DFT results

According to scalar-relativistic r2SCAN, the Cd + Ir system (two neutral atoms in free space) (lowest electronic state obtained, classical binary collision, repulsive part of the potential only, energy in the centre-of-mass frame) (remark: not checked against measurements) has a transport cross-section σtr at E = 100 eV of 5.47 Å², a transport cross-section σtr at E = 300 eV of 3.58 Å², a transport cross-section σtr at E = 1000 eV of 2.08 Å² and a transport cross-section σtr at E = 3000 eV of 1.18 Å².

At the scalar-relativistic r2SCAN level, an isolated pair of neutral Mn and Ga atoms (lowest electronic state found, classical scattering by the repulsive part of the potential, by centre-of-mass energy) (remark: not checked against measurements) shows a transport cross-section σtr at E = 100 eV of 3.58 Å², a transport cross-section σtr at E = 300 eV of 2.17 Å², a transport cross-section σtr at E = 1000 eV of 1.12 Å² and a transport cross-section σtr at E = 3000 eV of 0.578 Å².

At the scalar-relativistic LDA level, the N + Cl system (two neutral atoms in free space) (lowest electronic state obtained, classical binary collision, repulsive part of the potential only, energy in the centre-of-mass frame) (remark: not checked against measurements) shows a transport cross-section σtr at E = 100 eV of 1.99 Å², a transport cross-section σtr at E = 300 eV of 1.13 Å², a transport cross-section σtr at E = 1000 eV of 0.461 Å² and a transport cross-section σtr at E = 3000 eV of 0.181 Å².

According to scalar-relativistic r2SCAN, the O + Se system (two neutral atoms in free space) (lowest electronic state obtained, classical binary collision, repulsive part of the potential only, energy in the centre-of-mass frame) (remark: not checked against measurements) has a transport cross-section σtr at E = 100 eV of 2.49 Å², a transport cross-section σtr at E = 300 eV of 1.50 Å², a transport cross-section σtr at E = 1000 eV of 0.701 Å² and a transport cross-section σtr at E = 3000 eV of 0.313 Å².

At the scalar-relativistic Hartree-Fock level, the Ag + Au system (two neutral atoms in free space) (lowest electronic state obtained, classical binary collision, repulsive part of the potential only, energy in the centre-of-mass frame) (remark: not checked against measurements) shows a transport cross-section σtr at E = 100 eV of 5.71 Å², a transport cross-section σtr at E = 300 eV of 3.68 Å², a transport cross-section σtr at E = 1000 eV of 2.11 Å² and a transport cross-section σtr at E = 3000 eV of 1.19 Å².

At the scalar-relativistic Hartree-Fock level, an isolated pair of neutral Be and Sr atoms (lowest electronic state found, classical scattering by the repulsive part of the potential, by centre-of-mass energy) (remark: not checked against measurements) shows a transport cross-section σtr at E = 100 eV of 2.47 Å², a transport cross-section σtr at E = 300 eV of 1.23 Å², a transport cross-section σtr at E = 1000 eV of 0.519 Å² and a transport cross-section σtr at E = 3000 eV of 0.199 Å².

According to scalar-relativistic MP2, an isolated pair of neutral Mg and Se atoms (lowest electronic state found, classical scattering by the repulsive part of the potential, by centre-of-mass energy) (remark: not checked against measurements) has a transport cross-section σtr at E = 100 eV of 3.14 Å², a transport cross-section σtr at E = 300 eV of 1.81 Å², a transport cross-section σtr at E = 1000 eV of 0.906 Å² and a transport cross-section σtr at E = 3000 eV of 0.413 Å².

At the scalar-relativistic LDA level, an isolated pair of neutral He and Mn atoms (lowest electronic state found, classical scattering by the repulsive part of the potential, by centre-of-mass energy) (remark: not checked against measurements) shows a transport cross-section σtr at E = 100 eV of 1.17 Å², a transport cross-section σtr at E = 300 eV of 0.559 Å², a transport cross-section σtr at E = 1000 eV of 0.220 Å² and a transport cross-section σtr at E = 3000 eV of 0.0740 Å².

According to scalar-relativistic Hartree-Fock, the O + Tc system (two neutral atoms in free space) (lowest electronic state obtained, classical binary collision, repulsive part of the potential only, energy in the centre-of-mass frame) (remark: not checked against measurements) has a transport cross-section σtr at E = 100 eV of 2.48 Å², a transport cross-section σtr at E = 300 eV of 1.56 Å², a transport cross-section σtr at E = 1000 eV of 0.804 Å² and a transport cross-section σtr at E = 3000 eV of 0.364 Å².

At the scalar-relativistic r2SCAN level, an isolated pair of neutral Se and La atoms (lowest electronic state found, classical scattering by the repulsive part of the potential, by centre-of-mass energy) (remark: not checked against measurements) shows a transport cross-section σtr at E = 100 eV of 5.35 Å², a transport cross-section σtr at E = 300 eV of 3.30 Å², a transport cross-section σtr at E = 1000 eV of 1.79 Å² and a transport cross-section σtr at E = 3000 eV of 0.942 Å².

At the scalar-relativistic PBE0 level, the Sn + Hg system (two neutral atoms in free space) (lowest electronic state obtained, classical binary collision, repulsive part of the potential only, energy in the centre-of-mass frame) (remark: not checked against measurements) shows a transport cross-section σtr at E = 100 eV of 5.86 Å², a transport cross-section σtr at E = 300 eV of 3.87 Å², a transport cross-section σtr at E = 1000 eV of 2.23 Å² and a transport cross-section σtr at E = 3000 eV of 1.25 Å².

At the scalar-relativistic CCSD(T) level, the Mg + Os system (two neutral atoms in free space) (lowest electronic state obtained, classical binary collision, repulsive part of the potential only, energy in the centre-of-mass frame) (remark: not checked against measurements) shows a transport cross-section σtr at E = 100 eV of 3.80 Å².

At the scalar-relativistic ωB97M-V level, the Re + Pt system (two neutral atoms in free space) (lowest electronic state obtained, classical binary collision, repulsive part of the potential only, energy in the centre-of-mass frame) (remark: not checked against measurements) shows a transport cross-section σtr at E = 100 eV of 5.30 Å², a transport cross-section σtr at E = 300 eV of 3.63 Å², a transport cross-section σtr at E = 1000 eV of 2.21 Å² and a transport cross-section σtr at E = 3000 eV of 1.31 Å².

At the scalar-relativistic ωB97M-V level, the Te + Hg system (two neutral atoms in free space) (lowest electronic state obtained, classical binary collision, repulsive part of the potential only, energy in the centre-of-mass frame) (remark: not checked against measurements) shows a transport cross-section σtr at E = 100 eV of 5.86 Å², a transport cross-section σtr at E = 300 eV of 3.91 Å², a transport cross-section σtr at E = 1000 eV of 2.29 Å² and a transport cross-section σtr at E = 3000 eV of 1.28 Å².

At the scalar-relativistic ωB97M-V level, the Be + Cr system (two neutral atoms in free space) (lowest electronic state obtained, classical binary collision, repulsive part of the potential only, energy in the centre-of-mass frame) (remark: not checked against measurements) shows a transport cross-section σtr at E = 100 eV of 1.69 Å², a transport cross-section σtr at E = 300 eV of 0.893 Å², a transport cross-section σtr at E = 1000 eV of 0.364 Å² and a transport cross-section σtr at E = 3000 eV of 0.141 Å².

According to scalar-relativistic LDA, an isolated pair of neutral Ni and Zn atoms (lowest electronic state found, classical scattering by the repulsive part of the potential, by centre-of-mass energy) (remark: not checked against measurements) has a transport cross-section σtr at E = 100 eV of 3.45 Å², a transport cross-section σtr at E = 300 eV of 2.17 Å², a transport cross-section σtr at E = 1000 eV of 1.14 Å² and a transport cross-section σtr at E = 3000 eV of 0.589 Å².